First-principles data

When a gold substitutional on indium in silver indium selenide in No. 166 (1 in 7) is calculated with r²SCAN, the unit cell dimension c is 20.06 Å, the mean dopant–neighbour distance over the 6 closest atoms is 2.768 Å and the change in cell volume per atom is 1.889 %.

When Th$_{2}$NBiS in No. 119 is calculated with LAK, the mean atomic volume is 26.6 A^3/atom.